DFT results

Ti3Co2Ga3 (P-62m), (10-10) facet, 11.4 Å film; HSE06; theoretical band gap: 0.0 eV
CrS2 (R3m), sheet, 3 layers; r2SCAN+D3(BJ); theoretical band gap: 0.6 eV
Hf5RuRh4 (P4/mmm), (110) surface, 7.0 Å film; HSE06; theoretical band gap: 0.0 eV
rutile SnO2 (P42/mnm); HSE12; theoretical band gap: 3.4 eV; vs observed: band gap 3.6 eV (n-type)
In3BiTe (P21/m); HSE06; theoretical band gap: 0.0 eV
Cs2Ni3S4 (Fmmm), (110) surface, 5.0 Å film; HSE06 (remark: doubtful: the cells may differ in a second way, such as a distortion that only some of them made, so their differences needn't come from the stated change); theoretical band gap: 1.5 eV
LaNiIn (P-62m), (10-10) surface, 19.2 Å film; HISS; theoretical band gap: 0.0 eV
Ti2SiN (R-3m); HISS; theoretical band gap: 0.0 eV
PtNi2CuAl4 (P4mm), (110) facet, 8.2 Å film; SG4; theoretical band gap: 0.0 eV
Zr2Co2Sn (P4/mbm), (100) facet, 7.1 Å film; LDA; theoretical band gap: 0.0 eV
Li2NbVS4 (Amm2); HSE06; theoretical band gap: 0.4 eV
Na2PdH6 (Fm-3m), (111) surface, 16.7 Å film; r²SCAN; theoretical band gap: 3.4 eV
ordered Sr0.5Ca0.5Ag (P4/mmm), (110) facet, 5.3 Å film; r2SCAN+D3(BJ)-ATM; theoretical band gap: 0.0 eV
Cu2GeSeS2 (Cc); HSE06; theoretical band gap: 1.0 eV
SnFBr (P21/m), sheet, 2 layers; HSEsol; theoretical band gap: 4.2 eV
Zr8NO2, (10-10) film, about 12 Å thick (on the ordered crystal's own axes), with S for the outermost O; HSEsol; theoretical band gap: 0.0 eV
Nb2Al3 (C2/m), (100) facet, 10.4 Å film; LDA; theoretical band gap: 0.0 eV
TaPt, (110) film, about 9 Å thick ({11-22} on the underlying hexagonal axes); HSE06; theoretical band gap: 0.0 eV
BaSrSi (Pnma); HSE06; theoretical band gap: 0.4 eV
Fe5Rh, (100) film, about 13 Å thick, with Os for the outermost Fe; PBEsol; theoretical band gap: 0.0 eV
YHBrI (R3m); r2SCAN+D3(BJ); theoretical band gap: 3.5 eV
VTlF2 (R-3m); HSE06; theoretical band gap: 0.0 eV
MnAu8Cu2, (110) film, about 8 Å thick (on the ordered crystal's own axes); BEEF-vdW; theoretical band gap: 0.0 eV
In2SbBi (I-42d), (110) facet, 4.7 Å film; HSE06; theoretical band gap: 1.4 eV